Calculated properties

BaZnCr2O8 (space group R-3), Zn(Cr)[0] center, supercell size: 36 atoms by r²SCAN+rVV10 => net spin magnetic moment per cell 2 Bohr magnetons, maximum site-projected spin moment 0.865 Bohr magnetons
1T-CrTe2 (space group P-3m1), neutral H interstitial, 27-atom cell by DFT (LDA) (remark: doubtful) => net spin magnetic moment per cell 22.14 Bohr magnetons
KFeFCl2 (space group P4/mmm), Br substituting for F, 1 in 6 by DFT (r2SCAN) => net spin magnetic moment per cell 0.000 Bohr magnetons, maximum site-projected spin moment 3.483 Bohr magnetons
CsCd4P3 (space group P4/mmm), Sn(P) center (4-fold site), 1/12 substitution by HSE12s (remark: doubtful) => net spin magnetic moment per cell 1 Bohr magnetons
spinel ZnGa2O4 (space group Fd-3m), Au(Ga) center, 12.5% Au doping by PBEsol+SOC (remark: doubtful: the moment doesn't fit the electron count, so bands are partly filled on this k-mesh) => net spin magnetic moment per cell 1.835 Bohr magnetons, maximum site-projected spin moment 0.778 Bohr magnetons, maximum absolute local orbital moment 0.246 Bohr magnetons
triclinic CuWO4 (space group P-1), Y(W) center, 1/4 substitution by DFT (r2SCAN) (remark: not the ground state; doubtful: two programs disagree under PBEsol) => net spin magnetic moment per cell 3 Bohr magnetons
BaP3 (space group C2/m), Sn(P) center (3-fold site), 1/24 substitution by MS-B86bl (remark: doubtful: the moment doesn't fit the electron count, so bands are partly filled on this k-mesh) => net spin magnetic moment per cell 0.783 Bohr magnetons, maximum site-projected spin moment 0.105 Bohr magnetons
Mg3BN3 (space group P63/mmc), Rh substituting for Mg (3-fold site), 1 in 24 by DFT (r2SCAN) => net spin magnetic moment per cell 1 Bohr magnetons, maximum site-projected spin moment 0.570 Bohr magnetons
Fr2PdSe2 (space group Immm), As(Se) center, 1/14 substitution by r²SCAN+D3(BJ)-ATM => net spin magnetic moment per cell 1 Bohr magnetons, maximum site-projected spin moment 0.314 Bohr magnetons
Hf2TiSiC4 (space group P3m1), Nb(Ti) center, 1/4 substitution by hybrid DFT (HSE06) (remark: doubtful) => net spin magnetic moment per cell 0.444 Bohr magnetons, maximum site-projected spin moment 0.023 Bohr magnetons
InSiTe3 (space group P-31m), Co(Te) center, 1/18 substitution by DFT (LDA) => net spin magnetic moment per cell 0.982 Bohr magnetons, maximum site-projected spin moment 1.025 Bohr magnetons
Rb2GeCl4Br2 (space group I4/mmm), Se(Cl) center, 1/16 substitution by DFT (r2SCAN) => net spin magnetic moment per cell 1 Bohr magnetons, maximum site-projected spin moment 0.521 Bohr magnetons
Mg11MnB4N12 (space group I4/mmm), intermediate defect pair by DFT (r2SCAN) => net spin magnetic moment per cell 10 Bohr magnetons, maximum site-projected spin moment 3.980 Bohr magnetons, pair interaction energy (negative = attractive) 0.142 eV
LiCaUF8 (space group I-4), Mo substituting for U, 1 in 4 by TM => net spin magnetic moment per cell 4 Bohr magnetons, maximum site-projected spin moment 1.009 Bohr magnetons
RbSnCl2I (space group P-1), V(Cl)[0] center, supercell size: 30 atoms by DFT (r2SCAN) => net spin magnetic moment per cell 1 Bohr magnetons, maximum site-projected spin moment 0.185 Bohr magnetons
argutite (GeO2), Ta(Ge) center, 1/8 substitution by DFT (LDA) (remark: doubtful: the moment doesn't fit the electron count, so bands are partly filled on this k-mesh) => net spin magnetic moment per cell 0.633 Bohr magnetons, maximum site-projected spin moment 0.395 Bohr magnetons